When the reaction RhCp(CO)2* → Rh(cyclo[CCHCHCHCH])(CO)2* + H* on Rh(111) precovered with 1.9 (Cp) per nm² (slab area 1.57 × 10⁻¹⁴ cm² per cell) is calculated with harmonic transition-state theory on rev-vdW-DF2 (remark: this method missed its lab check on clean surfaces' barriers; may be too fast, as any rise to the separated fragments isn't counted), the log10 kf(200 °C) in s⁻¹ is 6.5, the log10 kf(300 °C) in s⁻¹ is 7.6, the log10 kf(400 °C) in s⁻¹ is 8.3 and the log10 of the reactive sticking coefficient at 300 °C, neglecting site blocking by the layer is 0.0. When the reaction Ru(CH3)Cl3* + H* → RuCl3* + CH4* on Ru(0001) is calculated with harmonic transition-state theory on r2SCAN+rVV10//rev-vdW-DF2 (remark: the same calculation in rev-vdW-DF2 missed its lab check on barriers; the saddle is only one stage's, and another may be higher; DFT didn't follow the whole path), the log10(kf/s⁻¹) at 200 °C, per site at unit coverages is 5.0, the log10(kf/s⁻¹) at 300 °C, per site at unit coverages is 6.5, the log10(kf/s⁻¹) at 400 °C, per site at unit coverages is 7.5 and the log10(k_rev/s⁻¹) at 300 °C, per site at unit coverages is 10.5. When *NH2 → *NH + *H over Mo(321) is calculated with harmonic transition-state theory on r2SCAN+rVV10//rev-vdW-DF2 (remark: the same calculation in rev-vdW-DF2 missed its lab check on barriers), the log10 kf(200 °C) in s⁻¹ is 3.0, the log10 kf(300 °C) in s⁻¹ is 4.7, the log10 kf(400 °C) in s⁻¹ is 5.9 and the log10(k_rev/s⁻¹) at 300 °C, per site at unit coverages is -0.6. When the reaction OH* → H* + O* on Si-terminated tetragonal MoSi2(112) precovered with 14.5 O per nm² (slab area 1.24 × 10⁻¹⁴ cm² per cell) is calculated with harmonic transition-state theory on rev-vdW-DF2 (remark: this method missed its lab check on clean surfaces' barriers; the surface itself rearranges; the layer rearranges into a lower form than its reference; the layer has a lower arrangement that the search missed; counts from the reactant's rearranged layer; the top may be too high, as its layer is in a higher form than the reactant's; may include a further rebuilding of the surface), the log10 kf(200 °C) in s⁻¹ is 1.7, the log10 kf(300 °C) in s⁻¹ is 3.6 and the log10 kf(400 °C) in s⁻¹ is 4.9. When *WF2 → *WF + *F over W(110) is calculated with harmonic transition-state theory on RPBE//rev-vdW-DF2, the log10 kf(200 °C) in s⁻¹ is 8.1, the log10 kf(300 °C) in s⁻¹ is 9.0, the log10 kf(400 °C) in s⁻¹ is 9.7 and the log10(k_rev/s⁻¹) at 300 °C, per site at unit coverages is 8.8. We ran harmonic transition-state theory on r2SCAN+rVV10//rev-vdW-DF2 on the reaction Rh(acac)2* → Rh(acac)* + acac* on Al/Rh-terminated RhAl(110) (acac: acetylacetonate) (remark: the same calculation in rev-vdW-DF2 missed its lab check on barriers; the barrier may be far too high, as the path may not begin at the reactant's lowest pose) and found that its log10 kf(200 °C) in s⁻¹ is 1.3, its log10 kf(300 °C) in s⁻¹ is 3.8, its log10 kf(400 °C) in s⁻¹ is 5.5 and its log10(k_rev/s⁻¹) at 300 °C, per site at unit coverages is 0.7. When surface decomposition of CH3C(CH2)(CH3)N* to CH3C(CH2)CH3* + N* on the Si termination of tetragonal-phase WSi2(112) is calculated with harmonic transition-state theory on r2SCAN+rVV10//rev-vdW-DF2 (remark: the same calculation in rev-vdW-DF2 missed its lab check on barriers), the log10 kf(200 °C) in s⁻¹ is 6.3, the log10 kf(300 °C) in s⁻¹ is 7.7, the log10 kf(400 °C) in s⁻¹ is 8.6 and the log10(k_rev/s⁻¹) at 300 °C, per site at unit coverages is 7.9. When the bond scission of adsorbed SiH3N(CH3)2 that gives N(CH3)2* and SiH3* on the Si-terminated (110) surface of Mo3Si is calculated with harmonic transition-state theory on rev-vdW-DF2 (remark: this method missed its lab check on barriers; the barrier may be too low, as DFT didn't follow the whole path), the log10 kf(200 °C) in s⁻¹ is -1.8, the log10 kf(300 °C) in s⁻¹ is 1.0, the log10 kf(400 °C) in s⁻¹ is 2.9, the log10(k_rev/s⁻¹) at 300 °C, per site at unit coverages is 3.7 and the log10 of the reaction probability per incident gas molecule at 300 °C is 0.0. We ran harmonic transition-state theory on optB88-vdW//rev-vdW-DF2 on the reaction Ti(N(CH3)2)(NH)* → Ti(N(CH3)2)* + NH* on N/Ti-terminated TiN(100) (remark: the same calculation in rev-vdW-DF2 missed its lab check on barriers; the saddle has no imaginary mode on a rigid slab) and found that its log10 kf(200 °C) in s⁻¹ is -14.9, its log10 kf(300 °C) in s⁻¹ is -10.0, its log10 kf(400 °C) in s⁻¹ is -6.6 and its log10(k_rev/s⁻¹) at 300 °C, per site at unit coverages is 10.4. We ran harmonic transition-state theory on RPBE//rev-vdW-DF2 on CH3N(ads) → CH2N(ads) + H(ads) on Si-terminated Mo5Si3(110) and found that its log10 kf(200 °C) in s⁻¹ is 1.5, its log10 kf(300 °C) in s⁻¹ is 3.4, its log10 kf(400 °C) in s⁻¹ is 4.8 and its log10(k_rev/s⁻¹) at 300 °C, per site at unit coverages is 6.3. We ran harmonic transition-state theory on r2SCAN+rVV10//rev-vdW-DF2 on the reaction AlH3Br* → AlH2Br* + H* on Al/Sc-terminated Al3Sc(111) (remark: the same calculation in rev-vdW-DF2 missed its lab check on barriers; the saddle has no imaginary mode on a rigid slab; the saddle is mainly another motion than the bond's breaking) and found that its log10 kf(200 °C) in s⁻¹ is 12.8, its log10 kf(300 °C) in s⁻¹ is 12.6, its log10 kf(400 °C) in s⁻¹ is 12.5 and its log10(k_rev/s⁻¹) at 300 °C, per site at unit coverages is 7.7. We ran harmonic transition-state theory on optB88-vdW//rev-vdW-DF2 on the reaction CH2C(N)CH2O* → CH2C(N)CHO* + H* on Cu(111) (remark: the same calculation in rev-vdW-DF2 missed its lab check on barriers) and found that its log10 kf(200 °C) in s⁻¹ is 4.1, its log10 kf(300 °C) in s⁻¹ is 5.7, its log10 kf(400 °C) in s⁻¹ is 6.8 and its log10(k_rev/s⁻¹) at 300 °C, per site at unit coverages is 4.1. When splitting of surface-bound AlH(acac) into AlH* and acac* at Ni(111) (acac: acetylacetonate) is calculated with harmonic transition-state theory on RPBE//rev-vdW-DF2 (remark: only an estimate, as no saddle converged; further bonds break past the saddle), the log10 kf(200 °C) in s⁻¹ is -21.2, the log10 kf(300 °C) in s⁻¹ is -15.4, the log10 kf(400 °C) in s⁻¹ is -11.4 and the log10(k_rev/s⁻¹) at 300 °C, per site at unit coverages is 5.8. When the reaction SiBr2I* → SiBrI* + Br* on Si-terminated TiSi(210) (axes b < c < a) is calculated with harmonic transition-state theory on RPBE//rev-vdW-DF2 (remark: the saddle is mainly another motion than the bond's breaking), the log10 kf(200 °C) in s⁻¹ is 11.4, the log10 kf(300 °C) in s⁻¹ is 11.6, the log10 kf(400 °C) in s⁻¹ is 11.7 and the log10(k_rev/s⁻¹) at 300 °C, per site at unit coverages is 9.7. We ran harmonic transition-state theory on rev-vdW-DF2 on the reaction cyclo[C(CCH2)CCHCHCH]* → cyclo[CCCHCHCH]* + CH2C* on Si-terminated NiSi2(111) (remark: this method missed its lab check on barriers) and found that its log10 kf(200 °C) in s⁻¹ is -3.3, its log10 kf(300 °C) in s⁻¹ is -0.5, its log10 kf(400 °C) in s⁻¹ is 1.5 and its log10(k_rev/s⁻¹) at 300 °C, per site at unit coverages is 4.4. When Ir(CH2CHCH2)2* dissociation to Ir(CH2CHCH2)(CH2CHCH)* + H* on Si-terminated IrSi(011) (cell axes ordered b < a < c) is calculated with harmonic transition-state theory on RPBE//rev-vdW-DF2, the log10 kf(200 °C) in s⁻¹ is 8.4, the log10 kf(300 °C) in s⁻¹ is 9.4, the log10 kf(400 °C) in s⁻¹ is 10.2 and the log10(k_rev/s⁻¹) at 300 °C, per site at unit coverages is 8.7. When Co–Cl bond scission of CoCl* to Co* + Cl* over the Si termination of CoSi2(111) is calculated with harmonic transition-state theory on RPBE//rev-vdW-DF2, the log10 kf(200 °C) in s⁻¹ is 7.2, the log10 kf(300 °C) in s⁻¹ is 8.2, the log10 kf(400 °C) in s⁻¹ is 8.8 and the log10(k_rev/s⁻¹) at 300 °C, per site at unit coverages is 8.5. We ran harmonic transition-state theory on RPBE//rev-vdW-DF2 on *IrF2 + *H → *IrF + *HF on the mixed Al/Ir-terminated IrAl(110) surface (remark: the surface itself rearranges; a lower path, on which other bonds change too, may exist; only an estimate, as no saddle converged; further bonds break past the saddle) and found that its log10(kf/s⁻¹) at 200 °C, per site at unit coverages is -3.2, its log10(kf/s⁻¹) at 300 °C, per site at unit coverages is -0.4, its log10(kf/s⁻¹) at 400 °C, per site at unit coverages is 1.5 and its log10(k_rev/s⁻¹) at 300 °C, per site at unit coverages is 1.7. We ran harmonic transition-state theory on r2SCAN+rVV10//rev-vdW-DF2 on the dissociation step c-CH(SiI)CHCHCHCH(ad) → c-C5H5(ad) + SiI(ad) on the Si-terminated (011) facet of PtSi (axis convention b < a < c) (remark: the same calculation in rev-vdW-DF2 missed its lab check on barriers) and found that its log10 kf(200 °C) in s⁻¹ is 5.1, its log10 kf(300 °C) in s⁻¹ is 6.6, its log10 kf(400 °C) in s⁻¹ is 7.7 and its log10(k_rev/s⁻¹) at 300 °C, per site at unit coverages is 9.4. We ran harmonic transition-state theory on RPBE//rev-vdW-DF2 on the reaction CCHOH* → CCHO* + H* on Ir(111) and found that its log10 kf(200 °C) in s⁻¹ is 9.0, its log10 kf(300 °C) in s⁻¹ is 9.7, its log10 kf(400 °C) in s⁻¹ is 10.3 and its log10(k_rev/s⁻¹) at 300 °C, per site at unit coverages is 8.7. We ran harmonic transition-state theory on rev-vdW-DF2 on the reaction NbH2Cp2* → NbH2(Cp)* + (Cp)* on Si-terminated NbSi2(10-12) (remark: this method missed its lab check on barriers; a much lower path may exist; the saddle is mainly another motion than the bond's breaking) and found that its log10 kf(200 °C) in s⁻¹ is -6.4, its log10 kf(300 °C) in s⁻¹ is -3.0 and its log10 kf(400 °C) in s⁻¹ is -0.7. We ran harmonic transition-state theory on RPBE//rev-vdW-DF2 on the reaction Ru(Me-amd)2(CO)2* → Ru(Me-amd)(CO)2* + Me-amd* on Al-terminated RuAl(100) (Me-amd: N,N'-dimethylacetamidinate) (remark: the saddle is mainly another motion than the bond's breaking) and found that its log10 kf(200 °C) in s⁻¹ is 4.1, its log10 kf(300 °C) in s⁻¹ is 5.6, its log10 kf(400 °C) in s⁻¹ is 6.7, its log10(k_rev/s⁻¹) at 300 °C, per site at unit coverages is -23.2 and its log10 of the reaction probability per incident gas molecule at 300 °C is -16.2. We ran harmonic transition-state theory on rev-vdW-DF2 on the reaction CH3CC* + O* → CH2CC* + OH* on the Co(0001) surface (remark: this method missed its lab check on barriers) and found that its log10(kf/s⁻¹) at 200 °C, per site at unit coverages is -0.4, its log10(kf/s⁻¹) at 300 °C, per site at unit coverages is 1.9, its log10(kf/s⁻¹) at 400 °C, per site at unit coverages is 3.6 and its log10(k_rev/s⁻¹) at 300 °C, per site at unit coverages is 6.5. We ran harmonic transition-state theory on rev-vdW-DF2 on the reaction Mo((CH3)3CNH)((CH3)3CN)(NH3)* → Mo((CH3)3CNH)((CH3)3CN)(NH2)* + H* on Mo/N-terminated β-Mo2N(001) (remark: this method missed its lab check on barriers; the program warned about an electronic state; the barrier may be too low, as DFT didn't follow the whole path) and found that its log10 kf(200 °C) in s⁻¹ is 5.5, its log10 kf(300 °C) in s⁻¹ is 6.7, its log10 kf(400 °C) in s⁻¹ is 7.5 and its log10(k_rev/s⁻¹) at 300 °C, per site at unit coverages is 0.6. We ran harmonic transition-state theory on r2SCAN+rVV10//rev-vdW-DF2 on the B2(a) → 2 B(a) step on a TaSi2(10-12) slab with Si termination (remark: the same calculation in rev-vdW-DF2 missed its lab check on barriers; the surface itself rearranges; a lower path, on which other bonds change too, may exist) and found that its log10 kf(200 °C) in s⁻¹ is 2.8, its log10 kf(300 °C) in s⁻¹ is 4.6, its log10 kf(400 °C) in s⁻¹ is 5.8 and its log10(k_rev/s⁻¹) at 300 °C, per site at unit coverages is 1.9. When the reaction HCN* → CN* + H* on Hf/N-terminated HfN(100) is calculated with harmonic transition-state theory on rev-vdW-DF2 (remark: this method missed its lab check on barriers; the program warned about an electronic state), the log10 kf(200 °C) in s⁻¹ is 5.6, the log10 kf(300 °C) in s⁻¹ is 7.0, the log10 kf(400 °C) in s⁻¹ is 7.9 and the log10(k_rev/s⁻¹) at 300 °C, per site at unit coverages is 1.8. We ran harmonic transition-state theory on RPBE//rev-vdW-DF2 on Al(Me-amd)(C2H5)2(ads) → Al(C2H5)2(ads) + Me-amd(ads) on NiAl(110) (Al/Ni-terminated) (Me-amd: N,N'-dimethylacetamidinate) (remark: the reactant is unbound in this method, so this means little) and found that its log10 kf(200 °C) in s⁻¹ is 10.0, its log10 kf(300 °C) in s⁻¹ is 10.6 and its log10 kf(400 °C) in s⁻¹ is 11.0. We ran harmonic transition-state theory on rev-vdW-DF2 on the reaction Ta(CH3)3Cl2* + AlCl2* → Ta(CH3)3Cl* + AlCl3* on Al-terminated Al3Ta(110) (remark: this method missed its lab check on barriers; an adsorbed state has a lower form, perhaps behind a barrier; the barrier may be too low, as DFT didn't follow the whole path; no saddle, as the path falls straight to the products) and found that its log10(kf/s⁻¹) at 200 °C, per site at unit coverages is 6.7, its log10(kf/s⁻¹) at 300 °C, per site at unit coverages is 7.3 and its log10(kf/s⁻¹) at 400 °C, per site at unit coverages is 7.7. When CH4* → CH3* + H* on the Al-terminated θ-CuAl2(001) surface is calculated with harmonic transition-state theory on r2SCAN+rVV10//rev-vdW-DF2 (remark: the same calculation in rev-vdW-DF2 missed its lab check on barriers), the log10 kf(200 °C) in s⁻¹ is -2.8, the log10 kf(300 °C) in s⁻¹ is -0.5, the log10 kf(400 °C) in s⁻¹ is 1.1, the log10(k_rev/s⁻¹) at 300 °C, per site at unit coverages is 3.1 and the log10 of the reaction probability per incident gas molecule at 300 °C is -11.9.